* Co4Ni4N (Pmm2), 2 + 2 superlattice: HSE06 (remark: doubtful: it includes the strain energy of another functional's geometry) formation energy 0.02 eV per atom
* ScAgCdP2 (P3m1): WC (remark: doubtful: it includes the strain energy of another functional's geometry) formation energy -0.56 eV per atom
* Mg2C3 (C2/m): RPA@r²SCAN formation energy 0.08 eV per atom; vs experiment: Mg2C3 (Pnnm): formation enthalpy = 79.5 kJ/mol (298 K)
* In₃Ga₃As₂Sb₄ (C222, orthorhombic), superlattice period 1 + 1: WC (remark: doubtful: it includes the strain energy of another functional's geometry) formation energy 0.01 eV per atom
* CsRbAg₂Cd₂Se₄ (P-4m2, tetragonal), superlattice period 2 + 2: LDA (remark: doubtful: it includes the strain energy of another functional's geometry) formation energy -0.66 eV per atom
* InBAl4P2Sb4 (Pmm2), 2 + 2 superlattice: PBEsol formation energy -0.01 eV per atom
* MgAlY6C2 (P4/mmm), 1 + 1 superlattice: BLYP (remark: doubtful: it includes the strain energy of another functional's geometry) formation energy -0.44 eV per atom
* ZnInAsSe (R3m, rhombohedral): PBEsol formation energy -0.38 eV per atom
* Hg₃ZnSeSTe₂ (P3m1, trigonal), superlattice period 3 + 3: MACE-MPA-0+D3(BJ) (machine-learned potential) formation energy -0.22 eV per atom
* IrRuO4 (P21), 2 + 2 superlattice: SevenNet-l3i5 (machine-learned potential) formation energy -0.82 eV per atom
* MgZnC (P4/mmm), 2 + 2 superlattice: r2SCAN formation energy 0.36 eV per atom
* Ni₂BC (C2/m, monoclinic), superlattice period 2 + 2: PBEsol formation energy 0.12 eV per atom
* V₂Ru₃Ir₃ (R-3m, rhombohedral), superlattice period 1 + 1: MACE-MPA-0 (machine-learned potential) formation energy -0.30 eV per atom
* Li₂Cd₂Ag (P4/m, tetragonal), superlattice period 1 + 1: rSCAN (remark: doubtful: it includes the strain energy of another functional's geometry) formation energy -0.20 eV per atom
* TaNbN₂ (Pmm2, orthorhombic), superlattice period 1 + 1: r2SCAN formation energy -1.38 eV per atom
* Zr₂PdAuGa₂ (P-6m2, hexagonal), superlattice period 1 + 1: PBEsol formation energy -0.71 eV per atom